According to DFT-r2SCAN, O on As's site next to a vacancy of Ga in zinc-blende GaAs [F-43m] (in its lowest form at each charge) has a lowest principal value of the elastic dipole (positive if it expands the crystal) (charge 0) of -18.5 eV, a middle principal value of the elastic dipole (positive if it expands the crystal) (charge 0) of -18.5 eV and a highest principal value of the elastic dipole (positive if it expands the crystal) (charge 0) of -2.3 eV.
According to DD-r2SCAN, a Nb atom occupying a Zr lattice site (NbZr) in monoclinic zirconium dioxide (energetically preferred configuration in each charge state) (remark: the supercell may bias an open shell's anisotropy; not checked against measurements) has a lowest principal value of the elastic dipole (positive if it expands the crystal) (charge 0) of -5.2 eV, a middle principal value of the elastic dipole (positive if it expands the crystal) (charge 0) of -2.6 eV and a highest principal value of the elastic dipole (positive if it expands the crystal) (charge 0) of -0.8 eV.
At the DD-r2SCAN level, Ir on Si's site in diamond cubic Si [Fd-3m] (in its lowest form at each charge) (remark: the spin is unsure) shows a lowest principal value of the elastic dipole (positive if it expands the crystal) (charge -1, Fermi level at the valence band top) of -8.0 eV, a middle principal value of the elastic dipole (positive if it expands the crystal) (charge -1, Fermi level at the valence band top) of -7.0 eV and a highest principal value of the elastic dipole (positive if it expands the crystal) (charge -1, Fermi level at the valence band top) of 7.8 eV.
According to DD-r2SCAN, H at an interstitial site (H_i) in Cu2O (copper(I) oxide) [Pn-3m] (energetically preferred configuration in each charge state) (remark: not checked against measurements) has a lowest principal value of the elastic dipole (positive if it expands the crystal) (charge +1, Fermi level at the valence band top) of 2.5 eV, a middle principal value of the elastic dipole (positive if it expands the crystal) (charge +1, Fermi level at the valence band top) of 3.9 eV and a highest principal value of the elastic dipole (positive if it expands the crystal) (charge +1, Fermi level at the valence band top) of 4.4 eV.
According to DFT-HSE06, a vacancy of In in bixbyite In2O3 [Ia-3] (in its lowest form at each charge) (remark: not checked against measurements) has a lowest principal value of the elastic dipole (positive if it expands the crystal) (charge -3, Fermi level at the valence band top) of 8.5 eV, a middle principal value of the elastic dipole (positive if it expands the crystal) (charge -3, Fermi level at the valence band top) of 8.5 eV and a highest principal value of the elastic dipole (positive if it expands the crystal) (charge -3, Fermi level at the valence band top) of 14.5 eV.
According to DFT-PBEsol, a Cl atom occupying an O lattice site neighboring a vacancy on the O sublattice (ClO–VO) in cubic scandia (lowest-energy structure on the migration pathway) (remark: a rival form or path lies close; not checked against measurements) has a lowest principal value of the elastic dipole (positive if it expands the crystal) (charge +3, Fermi level at the valence band top) of 7.5 eV, a middle principal value of the elastic dipole (positive if it expands the crystal) (charge +3, Fermi level at the valence band top) of 17.3 eV and a highest principal value of the elastic dipole (positive if it expands the crystal) (charge +3, Fermi level at the valence band top) of 19.6 eV.
According to RPBE, a vacancy on the Ti sublattice (VTi) in C54 titanium disilicide [Fddd] (remark: not checked against measurements) has a lowest principal value of the elastic dipole (positive if it expands the crystal) of -5.1 eV, a middle principal value of the elastic dipole (positive if it expands the crystal) of -2.0 eV and a highest principal value of the elastic dipole (positive if it expands the crystal) of -1.9 eV.
At the DFT-r2SCAN level, an Y atom occupying a Ni lattice site (YNi) in MnP-type nickel monosilicide [Pnma] (remark: not checked against measurements) shows a lowest principal value of the elastic dipole (positive if it expands the crystal) of 13.4 eV, a middle principal value of the elastic dipole (positive if it expands the crystal) of 24.0 eV and a highest principal value of the elastic dipole (positive if it expands the crystal) of 35.9 eV.
According to DFT-HSE06, a C atom occupying an O lattice site neighboring a N atom occupying an O lattice site (CO–NO) in m-hafnia (energetically preferred configuration in each charge state) (remark: the supercell may bias an open shell's anisotropy; not checked against measurements) has a lowest principal value of the elastic dipole (positive if it expands the crystal) (charge +2, Fermi level at the valence band top) of 1.2 eV, a middle principal value of the elastic dipole (positive if it expands the crystal) (charge +2, Fermi level at the valence band top) of 2.4 eV and a highest principal value of the elastic dipole (positive if it expands the crystal) (charge +2, Fermi level at the valence band top) of 7.6 eV.
At the HSEsol level, a Mg atom occupying a Si lattice site (MgSi) in alpha-quartz silicon dioxide (energetically preferred configuration in each charge state) (remark: not checked against measurements) shows a lowest principal value of the elastic dipole (positive if it expands the crystal) (charge -2, Fermi level at the valence band top) of 0.3 eV, a middle principal value of the elastic dipole (positive if it expands the crystal) (charge -2, Fermi level at the valence band top) of 0.9 eV and a highest principal value of the elastic dipole (positive if it expands the crystal) (charge -2, Fermi level at the valence band top) of 7.4 eV.
According to DFT-HSE06, C at an interstitial site (C_i) in monoclinic gallium(III) oxide (energetically preferred configuration in each charge state) (remark: not checked against measurements) has a lowest principal value of the elastic dipole (positive if it expands the crystal) (charge 0) of 9.5 eV, a middle principal value of the elastic dipole (positive if it expands the crystal) (charge 0) of 13.6 eV and a highest principal value of the elastic dipole (positive if it expands the crystal) (charge 0) of 23.7 eV.
At the DD-r2SCAN level, a Cu atom occupying a Sn lattice site (CuSn) in cassiterite (stannic oxide) (energetically preferred configuration in each charge state) (remark: the spin is unsure; the supercell may bias an open shell's anisotropy; not checked against measurements) shows a lowest principal value of the elastic dipole (positive if it expands the crystal) (charge 0) of -10.2 eV, a middle principal value of the elastic dipole (positive if it expands the crystal) (charge 0) of -6.8 eV and a highest principal value of the elastic dipole (positive if it expands the crystal) (charge 0) of -1.2 eV.
At the DD-r2SCAN level, H at an interstitial site neighboring H at an interstitial site (H_i–H_i) in cubic zinc(II) selenide (energetically preferred configuration in each charge state) (remark: not checked against measurements) shows a lowest principal value of the elastic dipole (positive if it expands the crystal) (charge 0) of 2.4 eV, a middle principal value of the elastic dipole (positive if it expands the crystal) (charge 0) of 2.9 eV and a highest principal value of the elastic dipole (positive if it expands the crystal) (charge 0) of 2.9 eV.
According to DFT-r2SCAN, Cr on Ga's site in wurtzite GaN [P63mc] (in its lowest form at each charge) (remark: not checked against measurements) has a lowest principal value of the elastic dipole (positive if it expands the crystal) (charge 0) of -1.1 eV, a middle principal value of the elastic dipole (positive if it expands the crystal) (charge 0) of 0.4 eV and a highest principal value of the elastic dipole (positive if it expands the crystal) (charge 0) of 5.2 eV.
According to DFT-r2SCAN, an aluminum–oxygen divacancy (VAl–VO) in θ-aluminum oxide (energetically preferred configuration in each charge state) (remark: the supercell may bias an open shell's anisotropy; not checked against measurements) has a lowest principal value of the elastic dipole (positive if it expands the crystal) (charge +1, Fermi level at the valence band top) of -6.5 eV, a middle principal value of the elastic dipole (positive if it expands the crystal) (charge +1, Fermi level at the valence band top) of -2.1 eV and a highest principal value of the elastic dipole (positive if it expands the crystal) (charge +1, Fermi level at the valence band top) of 2.7 eV.
According to DFT-HSE06, a B atom occupying a C lattice site neighboring a vacancy on the C sublattice (BC–VC) in 4H-silicon carbide [P63mc] (energetically preferred configuration in each charge state) (remark: not checked against measurements) has a lowest principal value of the elastic dipole (positive if it expands the crystal) (charge -1, Fermi level at the valence band top) of -10.7 eV, a middle principal value of the elastic dipole (positive if it expands the crystal) (charge -1, Fermi level at the valence band top) of -0.6 eV and a highest principal value of the elastic dipole (positive if it expands the crystal) (charge -1, Fermi level at the valence band top) of 22.3 eV.
At the DFT-r2SCAN level, interstitial Au in β-Si3N4 [P63/m] (in the lowest form on its migration path) (remark: not checked against measurements) shows a lowest principal value of the elastic dipole (positive if it expands the crystal) (charge +1, Fermi level at the valence band top) of 3.9 eV, a middle principal value of the elastic dipole (positive if it expands the crystal) (charge +1, Fermi level at the valence band top) of 9.5 eV and a highest principal value of the elastic dipole (positive if it expands the crystal) (charge +1, Fermi level at the valence band top) of 9.5 eV.
At the DFT-r2SCAN level, O on N's site next to interstitial H in BN [F-43m] (in its lowest form at each charge) (remark: the pair may not be bound; not checked against measurements) shows a lowest principal value of the elastic dipole (positive if it expands the crystal) (charge +2, Fermi level at the valence band top) of 5.3 eV, a middle principal value of the elastic dipole (positive if it expands the crystal) (charge +2, Fermi level at the valence band top) of 7.8 eV and a highest principal value of the elastic dipole (positive if it expands the crystal) (charge +2, Fermi level at the valence band top) of 25.7 eV.
According to HSEsol, a Li atom occupying a Zn lattice site neighboring H at an interstitial site (Li_Zn–H_i) in InGaZnO4 (IGZO) [P2/m] (ordered cation arrangement, most stable geometry at each charge q) (remark: the supercell may bias an open shell's anisotropy; not checked against measurements) has a lowest principal value of the elastic dipole (positive if it expands the crystal) (charge +1, Fermi level at the valence band top) of -1.1 eV, a middle principal value of the elastic dipole (positive if it expands the crystal) (charge +1, Fermi level at the valence band top) of 1.3 eV and a highest principal value of the elastic dipole (positive if it expands the crystal) (charge +1, Fermi level at the valence band top) of 6.8 eV.
At the DFT-r2SCAN level, a Ga-vacancy complex (GaTi–VTi) in alpha-titanium [P63/mmc] (lowest-energy structure on the migration pathway) (remark: a rival form or path lies close; the same calculation in PBEsol missed its lab check) shows a lowest principal value of the elastic dipole (positive if it expands the crystal) of -9.0 eV, a middle principal value of the elastic dipole (positive if it expands the crystal) of -6.2 eV and a highest principal value of the elastic dipole (positive if it expands the crystal) of -5.5 eV.
At the DFT-HSE06 level, Cl at an interstitial site (Cl_i) in anatase (titania) (lowest-energy structure on the migration pathway) (remark: a rival form or path lies close; not checked against measurements) shows a lowest principal value of the elastic dipole (positive if it expands the crystal) (charge +1, Fermi level at the valence band top) of 12.2 eV, a middle principal value of the elastic dipole (positive if it expands the crystal) (charge +1, Fermi level at the valence band top) of 14.2 eV and a highest principal value of the elastic dipole (positive if it expands the crystal) (charge +1, Fermi level at the valence band top) of 26.5 eV.
According to DFT-r2SCAN, a Ge atom occupying a Hf lattice site (GeHf) in HfZrO4 (HZO) [Pc] (alloy with ordered site occupancies, energetically preferred defect structure taken separately for each charge) (remark: not checked against measurements) has a lowest principal value of the elastic dipole (positive if it expands the crystal) (charge 0) of -7.4 eV, a middle principal value of the elastic dipole (positive if it expands the crystal) (charge 0) of -3.5 eV and a highest principal value of the elastic dipole (positive if it expands the crystal) (charge 0) of 6.5 eV.
At the DFT-HSE06 level, As on C's site next to Mg on C's site in C [Fd-3m] (in its lowest form at each charge) shows a lowest principal value of the elastic dipole (positive if it expands the crystal) (charge 0) of 25.1 eV, a middle principal value of the elastic dipole (positive if it expands the crystal) (charge 0) of 68.6 eV and a highest principal value of the elastic dipole (positive if it expands the crystal) (charge 0) of 68.6 eV.
At the DFT-HSE06 level, a Zr atom occupying an Y lattice site (ZrY) in cubic yttria [Ia-3] (energetically preferred configuration in each charge state) (remark: not checked against measurements) shows a lowest principal value of the elastic dipole (positive if it expands the crystal) (charge -1, Fermi level at the valence band top) of -3.5 eV, a middle principal value of the elastic dipole (positive if it expands the crystal) (charge -1, Fermi level at the valence band top) of 0.9 eV and a highest principal value of the elastic dipole (positive if it expands the crystal) (charge -1, Fermi level at the valence band top) of 3.1 eV.